Computed values

Q: What does HSE06 hybrid DFT give for Cs2ZnO2 (P21/c)?
A: The calculated minimum vertical gap between the valence and conduction bands is 3.36 eV.

Task: estimate the r2SCAN meta-GGA result for Pd2HfAl (P63/mmc) (nonmagnetic calculation).
Answer: enthalpy of formation -0.82 eV per atom

Task: estimate the r2SCAN meta-GGA result for NaBa3Nd8Pd4O20 (I4) (remark: 4f moments left out; the magnetic order is undecided).
Answer: maximum local moment m_max 0.09 μ_B, net magnetization 0.02 T, unsigned degree of spin polarisation at EF 83 % and min(E_non-FM) − EFM 5 meV per magnetic atom

Q: What does TASK give for CsCdCl3 (P63/mmc)?
A: The calculated Eg^dir − Eg (TASK) is 0.00 eV.

Q: What does our DFT code (PBE) give for Pt3Rh/Ir(111) (T = 250 °C, p = 10000 Pa) (remark: counted from water less hydrogen)?
A: The energy of oxygen in the adsorbed state is 1.45 eV.

Task: estimate the DFT code (PBE-D4) result for Be-ZIF with CH3 at the 2-position and Cl at the 4- and 5-positions of the linker.
Answer: n 1.527, relative static permittivity εr(0) 2.61 and maximum diameter of a sphere that can be included 8.24 Å

Q: What does HSE06+D3 give for BeGaAsI (P-3m1)?
A: The enthalpy of formation is -0.26 eV per atom.

Q: What does r2SCAN+rVV10 give for RbYZnTe3 (Cmcm)?
A: The enthalpy of formation is -1.29 eV per atom.

Task: estimate the HSE06 hybrid DFT result for Cu3I2Cl (Pnma).
Answer: calculated bandgap 2.75 eV

Task: estimate the DFT-LDA result for ScRh3V4O16 (C2/m).
Answer: volume per atom 11.7 Å^3/atom

Q: What does r2SCAN meta-GGA give for a (10-10)-oriented surface of Hf5Pt19 (P-62m)?
A: The E_surf is 2.13 J/m2.

Q: What does r2SCAN+rVV10 give for the (001) surface of SrCaPdO3 (Imm2)?
A: The E_surf is 1.01 J/m2.

Q: What does RPBE give for HfIrSn (P-62m) (compare: structure)?
A: The bandgap computed using the RPBE functional is 0.00 eV.

Task: estimate the DFT (PBEsol) result for a (111) diamond face strained by −1% with hydrogen on two thirds of its sites and OH on the rest.
Answer: ΔE_graft 0.308 eV per site

Q: What does DFT (PBE) give for the (10-11) surface of AlB2-type PuB2 (P6/mmm)?
A: The workfunction is 2.75 eV.

Task: estimate the HSE06 hybrid DFT result for Rb2Zn3O4 (Ibam).
Answer: calculated minimum vertical gap between the valence and conduction bands 3.51 eV

Task: estimate the Serenity (CCSD(T)-in-PBE projector embedding) result for AsH3 adsorbed on a Si–Ge dimer of the Si(100) surface under +2% strain.
Answer: binding energy for nondissociative adsorption 0.810 eV, energy barrier for H migration 0.570 eV, dissociated-state binding energy Eb 2.69 eV and energetic stabilisation on dissociation of the adsorbate 1.87 eV

Q: What does r2SCAN meta-GGA give for a (11-21)-oriented surface of Dy3Ni2IrZn3 (P-62m)?
A: The non-dissociative CH4 adsorption energy with the r2SCAN functional is -0.23 eV.

Q: What does r2SCAN+rVV10 give for ordered W0.5Mo0.5O3 (P-1)?
A: The volume per atom is 12.7 Å^3/atom.

Task: estimate the DD-RSH-CAM with spin-orbit coupling result for PbMg2I6 (P-3m1).
Answer: calculated bandgap 3.26 eV

Q: What does r2SCAN+rVV10 give for ScZr2Po6 (P-31m)?
A: The enthalpy of formation is -0.80 eV per atom.

Q: What does VASP (PBE) give for hexagonal (2H) SiC of thickness 8 µm and dopant concentration 3·10¹⁶ cm⁻³ (remark: an upper limit)?
A: The log₁₀ of the tunnelling current density Jt at the breakdown voltage is -20 A/cm².

Task: estimate the r2SCAN meta-GGA result for a (0001)-oriented surface of CsPd2Ag (R-3m).
Answer: workfunction 2.16 eV

Task: estimate the r2SCAN meta-GGA result for LiCaH3 (P4/mbm).
Answer: magnetic moment per atom 0.00 μ_B/atom